1. inverse perovskite Lu₃InN: DFT (r2SCAN) bulk resistivity at room temperature 22.9 micro-ohm cm
2. Zr2Mo (C2/m), on the lattice of Ti2Mo: DFT (PBEsol) bulk resistivity at room temperature 22.5 micro-ohm cm